Computed values

MgCd2SSe2 (P-3m1) was studied in GGA-PBE, where its lowest optical phonon frequency at Γ (imaginary shown as negative) equals 42.86 cm-1. copper aluminum oxide (CuAlO2) (P4mm) was studied in GGA-PBE (remark: doubtful), where its lowest optical phonon frequency at Γ (imaginary shown as negative) equals -317.3 cm-1. Au3Hg2 (C2/m) was studied in GGA-PBEsol, where its lowest optical phonon frequency at Γ (imaginary shown as negative) equals 68.19 cm-1. Within MACE-MPA-0 (machine-learned potential), antifluorite rubidium sulfide (Fm-3m) (under biaxial strain of -1% in the (001) plane) is found to have a lowest optical phonon frequency at Γ (imaginary shown as negative) of 75.61 cm-1. 4H-SiC (P63mc) (+2.4% uniaxial strain along [1-100]) was studied in GGA-PBEsol, where its lowest optical phonon frequency at Γ (imaginary shown as negative) equals 185.8 cm-1. CuPt-ordered Ga0.5Al0.5As (under 1 GPa) was studied in r²SCAN, where its lowest optical phonon frequency at Γ (imaginary shown as negative) equals 67.28 cm-1. ZrNb3Si4 (Pm) was studied in PET-MAD-S 1.6 (machine-learned potential), where its lowest optical phonon frequency at Γ (imaginary shown as negative) equals 149.5 cm-1. Within PBE+D3, Ge2CO2 (I-4m2) is found to have a lowest optical phonon frequency at Γ (imaginary shown as negative) of 168.2 cm-1.